Simulation summary

- Cd3Zn3S2Se4 (space group P3m1), neutral Cd-on-Zn antisite (next to 3 S and 1 Se), 48-atom cell: DD-RSH-CAM calculated largest gap near EF 2.265 eV, calculated HOMO-LUMO gap 2.265 eV
- Ga8TeSe5S2 (space group P3m1), neutral vacant Se site (site 5 of 5), 48-atom cell: SCAN0 calculated largest gap near EF 1.399 eV, calculated HOMO-LUMO gap 1.399 eV
- Bi (space group P63/mmc), (10-11)-oriented surface, 7.7 Å film: PBEsol+D3(BJ) (remark: doubtful) D(E) averaged from about 0.2 eV below to about 0.2 eV above EF 0.775 states/eV per atom
- LaRh2Zn5 (space group Immm), Ag substituting for Zn (9-fold site), 1 in 20: HSE06 D(E) averaged from about 0.4 eV below to about 0.4 eV above EF 0.365 states/eV per atom
- In5Se6 (space group C2/m): HISS D(E) averaged from about 0.4 eV below to about 0.4 eV above EF 0.179 states/eV per atom
- chalcopyrite AgGaSe2 (space group I-42d), Cu substituting for Ag, 1 in 10: HSE06 calculated largest gap near EF 1.363 eV, calculated HOMO-LUMO gap 1.363 eV; vs experiment: undoped AgGaSe2 (I-42d): band gap 1.8 eV
- Ti3Hf5C8 (space group P1), neutral vacant Ti site (site 1 of 3), 48-atom cell: r2SCAN D(E) averaged from about 0.4 eV below to about 0.4 eV above EF 0.223 states/eV per atom
- Ti2GeN (space group P63/mmc): optB86b-vdW D(E) averaged from about 0.4 eV below to about 0.4 eV above EF 0.555 states/eV per atom
- Nb2HfSi2 (space group P4/mbm): r2SCAN mean atomic volume 16 Å^3/atom
- Cr2La2C3 (space group C2/m), Fe atom occupying a Cr lattice site, 1 in 8: HISS D(E) averaged from about 0.4 eV below to about 0.4 eV above EF 0.381 states/eV per atom
- Ga2Pd2ScY (space group P-3m1): LDA D(E) averaged from about 0.2 eV below to about 0.2 eV above EF 0.600 states/eV per atom
- NbRhPt3 (space group Cmcm): PBEsol (remark: without LO-TO splitting) highest optical phonon frequency at Γ 223 cm-1
- Al16Ir7Ti6 (space group Fm-3m), As atom occupying an Al lattice site (13-fold site), 1 in 16: MACE-MPA-0 (machine-learned potential) ΔE_sub 1.4 eV
- Ga4Cd3PtSr2 (space group P-4m2): LDA D(E) averaged from about 0.4 eV below to about 0.4 eV above EF 0.438 states/eV per atom
- GaN (space group P-6m2): r2SCAN+rVV10 compression modulus 103 GPa; vs experiment: GaN (P63mc): bulk modulus 200 GPa (recommended rounded value)
- TaSnTiSe6 (space group P3m1), I atom occupying a Se lattice site (site 6 of 6), 1 in 24: HSE06+D3(BJ) D(E) averaged from about 0.4 eV below to about 0.4 eV above EF 0.205 states/eV per atom
- Rb4I7Cl (space group Amm2): MACE-MPA-0 (machine-learned potential) (remark: doubtful: the cell and its end members may not have kept one structure) mixing enthalpy with respect to I4/mmm RbCl2 and I4/mmm RbI2 13.10 meV atom⁻¹
- HgCdTe2 (space group P21/c): GAM calculated minimum vertical band gap 0.688 eV
- ScInTe3 (space group Cc), Mn substituting for Sc, 1 in 6: MS-PBEl (remark: doubtful: it includes the strain energy of another functional's geometry) ΔE_sub 2.9 eV
- PbCd2GeP4 (space group I-4): LDA Debye temperature derived from elastic moduli 280.4 K
- La2PtAs2 (space group P63/mmc), P substituting for As (6-fold site), 1 in 12: r2SCAN D(E) averaged from about 0.4 eV below to about 0.4 eV above EF 0.217 states/eV per atom
- L12 SnNi3, Ca atom occupying a Sn lattice site, 1 in 8: r2SCAN+SOC ΔE_sub 1.6 eV
- Al12CoMn (space group Amm2), neutral vacant Al site (next to 9 Al and 2 Mn), 28-atom cell: HSE06 D(E) averaged from about 0.4 eV below to about 0.4 eV above EF 0.250 states/eV per atom
- InMgSrBa (space group F-43m), (110)-oriented surface, 8.8 Å film: EV93 (remark: doubtful) D(E) averaged from about 0.2 eV below to about 0.2 eV above EF 0.972 states/eV per atom
- Ni3CoW3NbGe4 (space group Pm): r2SCAN theoretical density 11.96 g cm⁻³, mean NN distance 2.423 Å, length of lattice vector a 6.234 Å, lattice parameter b 3.624 Å, lattice parameter c 7.189 Å, lattice angle β of the conventional cell 90.80 deg
- Mn2K2RbF7 (space group I4/mmm): AM05 (remark: not the ground state) calculated largest gap near EF 1.486 eV, calculated HOMO-LUMO gap 1.486 eV
- ScZrNi4Ga2 (space group Amm2): r2SCAN length of lattice vector a 8.057 Å, lattice parameter b 4.050 Å, lattice parameter c 7.019 Å, theoretical density 7.402 g cm⁻³, mean NN distance 2.490 Å, average distance from Zr to its 8 nearest neighbors 2.683 Å
- Al5PAsSb3 (space group Imm2), (010)-oriented surface, 8.4 Å film: HSE06 ionization potential 5.2 eV
- TaRu3Al2 (space group P4/mmm): rVV10 D(E) averaged from about 0.2 eV below to about 0.2 eV above EF 0.364 states/eV per atom
- RhLa2CaS2O4 (space group P-1): HSE06 magnetization M 0.1 μB/atom
- AgNbTaS4 (space group P3m1), isolated sheet, 2 layers: LDA (remark: doubtful) vacuum work function 6.0 eV
- AlGaZnS4 (space group I-4): HSE06 length of lattice vector a 5.338 Å, lattice parameter c 10.41 Å